Computed values

ZrPtSiGe [Pmm2] | LDA (remark: doubtful: the cell and its end members may not have kept one structure) | mixing energy relative to ZrPtSi₂ and ZrPtGe₂ in the Pmma structure: -0.710 meV atom⁻¹